| Compound | Symmetry | System | Functional | Remark | Result | observed |
|---|---|---|---|---|---|---|
| rhombohedral ordered Cd₀.₂Zn₀.₈S₀.₄Te₀.₆ | R3m | (11-20) surface plane, 8.3 Å thin film | HSE06 | - | ⟨d_NN⟩ 2.445 Å; slab thickness between the outermost nuclei 7.044 Å; shortest interatomic distance d_min 2.270 Å | - |
| wurtzite ZnSe | P6₃mc | substitutional Re impurity at the Zn site (ReZn), 1 in every 24 substituted | mBEEF | - | theoretical largest E_g near the Fermi energy 1.305 eV; theoretical gap between the highest occupied and lowest unoccupied levels 0.000 eV | undoped ZnSe (wurtzite, P63mc): band gap = 2.8 eV |
| cubic Co1 Hf1 Ir1 Sc1 | F-43m | (110) surface plane, 9.0 Å thin film | BEEF-vdW | - | theoretical band gap E_g 0.0 eV | - |
| trigonal Co1 Cs2 F1 S1 Se1 | P3m1 | - | HSE06 | - | mean atomic volume 23 Å^3/atom | - |
| tetragonal Po1 Te1 Y2 | P4/mmm | - | r2SCAN+SOC | - | mean atomic volume 31 Å^3/atom | - |
| rhombohedral Co1 I3 | R-3 | sheet, 1 layer thick | rVV10 | - | theoretical band gap E_g 0.8 eV | - |
| orthorhombic Co4 Ge4 Hf3 | Immm | neutral C interstitial (Cᵢ), 33-atom simulation cell | HSE06 | - | DOS near E_F (about ±0.4 eV) 0.353 states/eV per atom | - |
| orthorhombic Ag1 In1 Se2 | Pna2₁ | (100) surface plane, 14.6 Å thin film | HSE06 | - | theoretical E_g^dir 1.479 eV | bulk Ag1 In1 Se2 (chalcopyrite, I-42d): band gap = 1.24 eV (300 K) |
| Mn3Fe2Co3 | Pmm2 | - | PBEsol | doubtful | DOS near E_F (about ±0.4 eV) 1.273 states/eV per atom; spin polarisation near the Fermi level 6.60 %; isotropic shear modulus μ (Hill approximation) 167.5 GPa; aggregate Young's modulus Y (VRH) 417.3 GPa; highest zone-center phonon frequency of the computed cell 324.0 cm^-1; highest spin magnetic moment among all atomic sites 1.277 μ_B | - |
| triclinic Bi8 O3 S9 | P1 | - | PBEsol | - | hole effective mass (harmonic mean over directions) 0.832 m_0 | - |
| monoclinic Bi1 Mn1 Se3 | P2₁/m | (010) surface plane, 12.7 Å thin film | r2SCAN | - | workfunction 5.0 eV | - |
| hexagonal As1 Mn1 Rh1 | P6₃mc | (11-20) surface plane, 6.0 Å thin film | r2SCAN | - | workfunction 4.6 eV | - |
| ScPt4Au | F-43m | - | SCAN+rVV10 | - | E_f -0.7 eV atom⁻¹ | - |
| monoclinic Al2 La1 Nd1 O2 Se4 | Cm | - | MACE-MPA-0 (machine-learned potential) | - | bulk modulus B_0 84 GPa | - |
| monoclinic Pd1 Pt1 Ti10 | C2/m | - | PBEsol | - | average distance d_avg from Pd to the 8 nearest atoms 2.704 Å; average distance d_avg from Pt to the 8 nearest atoms 2.701 Å | - |
| ZrPd4Zn5 | P4/mmm | neutral Pd vacancy (next to 5 Pd, 8 Zn and 1 Zr), 40-atom cell, from the pure elements | PET-MAD-S 1.6 (machine-learned potential) | - | ΔE_f 1.4 eV | - |
| cinnabar-type HgO | - | substitutional Co impurity at the Hg site (CoHg), 16.7% Co doping | r2SCAN | - | M_tot per cell 3 μ_B; highest spin magnetic moment among all atomic sites 2.550 μ_B | - |
| Pb8S4Se3Te | P-1 | - | HISS+SOC | - | theoretical largest E_g near the Fermi energy 0.415 eV; theoretical gap between the highest occupied and lowest unoccupied levels 0.415 eV | - |
| TiPdNiGa | F-43m | (110) surface, 4.2 Å film | PBEsol | - | workfunction 4.4 eV | - |
| rhombohedral Ga2 Mg1 Pd4 Sc1 | R-3m | neutral antisite Sc on the Pd sublattice (ScPd) (next to 4 Ga, 3 Mg and 1 Sc), 32-atom simulation cell | HSE03 | - | DOS near E_F (about ±0.4 eV) 0.401 states/eV per atom | - |
| tetragonal Ni1 Ru2 Sc3 | P4/mmm | - | vdW-DF-cx | doubtful: it includes the strain energy of another functional's geometry | E_f -0.6 eV atom⁻¹ | - |
| rhombohedral In1 S1 Ti2 | R-3m | - | HSE06 | - | bulk modulus B_0 106 GPa | - |
| Hf2Zn | I4/mmm | (100) surface, 11.2 Å film | PBEsol | - | DOS near E_F (about ±0.2 eV) 1.062 states/eV per atom | - |
| MnFe4Co6Ge | Imm2 | - | PBEsol | - | net magnetic moment μ 1.9 μB/atom | - |